We ran r2SCAN+rVV10 on a-Ge–Te–Se (25 at.% Ge, 15 at.% Te and 60 at.% Se) (remark: a learned potential made the glass; this method failed its lab check; its conductivities tend to be low) and found that its Allen-Feldman thermal conductivity at 300 K is 0.133 W/(m K) and its α(300 K) is 0.108 mm²/s.

We ran DFT (r2SCAN) on a-SiZnBOx (Si:Zn:B = 38:37:25) (remark: a learned potential made the glass) and found that its static dielectric constant is 6.350.

We ran hybrid DFT (HSE06) on Pt substituting for Al (Pt(Al)) in a-ZrAlO (atomic ratio Zr:Al:O = 18.2:18.2:63.6) (site average) (remark: this method missed its lab check; a learned potential made the glass) and found that its -3 → -2 charge transition level above the valence band top, atoms fixed in the relaxed structure of charge state -3 is 1.96 eV and its vertical charge transition level below the CBM, charge -3 to -2 is 3.26 eV.

When a-Si-Al-Zr-O-N (cation ratio Si:Al:Zr = 53:25:22, N/(N+O) = 0.47) is calculated with r2SCAN+rVV10 (remark: a learned potential made the glass), the mass density ρ_m is 3.521 g cm⁻³, the Young's modulus E is 140.960 GPa, the average cation coordination is 4.445, the average bond length d_avg is 1.855 Å and the ΔE_form is -2.198 eV/atom.

When a-Si-Al-O-N (cation ratio Si:Al = 78:22, N/(N+O) = 0.33) is calculated with r2SCAN with HSE06's shift (remark: a learned potential made the glass), the calculated E_Tauc is 5.427 eV and the n at 633 nm is 1.703.

We ran r2SCAN+rVV10 on a-Al-Hf-O-N (cation ratio Al:Hf = 62:38, N/(N+O) = 0.12) (remark: a learned potential made the glass) and found that its mass density ρ_m is 6.135 g cm⁻³, its Young's modulus E is 158.580 GPa, its average cation coordination is 5.188, its average bond length d_avg is 1.951 Å and its ΔE_form is -3.157 eV/atom.

We ran hybrid DFT (HSE06) on Mo substituting for In (Mo(In)) in a-InO (atomic ratio In:O = 40:60) (site average) (remark: this method failed its lab check; a learned potential made the glass; often metastable) and found that its (2+/+) charge transition level above the VBM is 2.66 eV and its (2+/+) charge transition level below the CBM is -0.55 eV.

When a-In-Ga-Zn-O (cation ratio In:Ga:Zn = 60:32:8) is calculated with r2SCAN with HSE06's shift (remark: a learned potential made the glass), the n at 633 nm is 2.057.